At the PBEsol level, CdSiAsN in I212121 (remark: doubtful: the cell and its end members may not have kept one structure) shows an energy of mixing ΔE_mix (reference states: CdSiAs2 and CdSiN2, both in space group I-42d) of 180.8 meV per atom.